DFT results

According to G₀W₀@r2SCAN (with r2SCAN's spin-orbit coupling added), Cl1 Cs2 H2 O6 P2 Sc1 (P-3m1) has a calculated min. direct gap (G0W0, incl. SOC) of 8.34 eV and a calculated G0W0+SOC direct–fundamental gap difference of 0.00 eV. At the G₀W₀@r2SCAN (with r2SCAN's spin-orbit coupling added) level, Au1 S1 Tl1 (Pmma) shows a calculated min. direct gap (G0W0, incl. SOC) of 0.82 eV and a calculated G0W0+SOC direct–fundamental gap difference of 0.18 eV. At the G₀W₀@r2SCAN (with r2SCAN's spin-orbit coupling added) level, Ca2 Li1 O1 Sb1 (P4/mmm) shows a calculated min. direct gap (G0W0, incl. SOC) of 1.45 eV and a calculated G0W0+SOC direct–fundamental gap difference of 0.00 eV. According to G₀W₀@r2SCAN (with r2SCAN's spin-orbit coupling added), defect chalcopyrite CdAl2S4 has a calculated min. direct gap (G0W0, incl. SOC) of 4.70 eV and a calculated G0W0+SOC direct–fundamental gap difference of 0.04 eV. According to G₀W₀@r2SCAN (with r2SCAN's spin-orbit coupling added), Cd1 Ge1 S1 (Pmn21) has a calculated min. direct gap (G0W0, incl. SOC) of 1.13 eV and a calculated G0W0+SOC direct–fundamental gap difference of 0.00 eV. According to G₀W₀@r2SCAN (with r2SCAN's spin-orbit coupling added), I6 Nb1 Tl1 (R3) has a calculated min. direct gap (G0W0, incl. SOC) of 1.21 eV and a calculated G0W0+SOC direct–fundamental gap difference of 0.00 eV. According to G₀W₀@r2SCAN (with r2SCAN's spin-orbit coupling added), Al2 Au2 Ba2 O5 Sr1 (P1) has a calculated min. direct gap (G0W0, incl. SOC) of 3.20 eV and a calculated G0W0+SOC direct–fundamental gap difference of 0.09 eV. According to G₀W₀@r2SCAN (with r2SCAN's spin-orbit coupling added), RuMo2Se4 (P-1) has a calculated min. direct gap (G0W0, incl. SOC) of 0.93 eV and a calculated G0W0+SOC direct–fundamental gap difference of 0.00 eV.